compound & symmetry & system & functional & remark & binding energy of interstitial carbon to the vacancy excluding ZPE (positive for attraction) [eV] & trapping energy of interstitial carbon at the vacancy (positive if trapping is favourable, including r2SCAN zero-point energy) [eV] \\
\hline
TaN & P-62m & C trapped at a vacancy of N, C next to 5 Ta & PBEsol on rescaled r2SCAN geometries & not checked against measurements; the lowest interstitial has a host atom off its site, which may take a high barrier to reach; in the undisturbed crystal it would dissolve less, bind to vacancies much more strongly and perhaps move faster & 4.28 & 4.28 \\